| Compound | Space group | Functional | Remark | Highest zone-center phonon frequency [cm⁻¹] |
|---|---|---|---|---|
| TiNd₂O₂Se₃ | C222₁, orthorhombic | r²SCAN | without LO-TO splitting | 597 |